## tetragonal strontium titanium trioxide, Os incorporated on the Ti sublattice, charge state 0, total spin 1, approximate point group C1
PBEsol on HSE06 geometries results
remark: some of the distortion may be the host's own
total spin population on the O atoms: 0.70 electrons
total spin population on the Os atoms: 1.14 electrons
total spin population on the Sr atoms: 0.02 electrons
total spin population on the Ti atoms: 0.14 electrons